First-principles data

Calculations on an O vacancy with added 2 F near the interface of amorphous Al2O3 on amorphous In3GaZn2O8 (2.6 Å into the amorphous In3GaZn2O8 from interface 1) with r2SCAN meta-GGA (remark: one site in one model; not checked against measurements) yield a binding energy (positive if bound) relative to 2 free F atoms (charge 0 before and after) of 9.63 eV.